{"compound": "K₂NiO₂", "space_group": "I4/mmm, tetragonal", "system": "temperature: 300, mass of: O, mass: 64.0", "method": "Boltzmann equation in r2SCAN+U, with O's mass set to 64", "average phonon linewidth-to-frequency ratio at 300 K from the r2SCAN+U Boltzmann transport equation with the mass of one element modified [%]": 3.41, "coherence fraction κC/κL at 300 K (r2SCAN+U, BTE, one element's mass changed) [%]": 4.76, "4ph share of the total scattering rate of heat-carrying phonons at 300 K (r2SCAN+U phonon BTE, mass substitution on one element) [%]": 21.7, "mean free path above which phonons carry half of the heat at 300 K (Boltzmann transport equation, r²SCAN+U, altered mass for one element) [nm]": 13.9}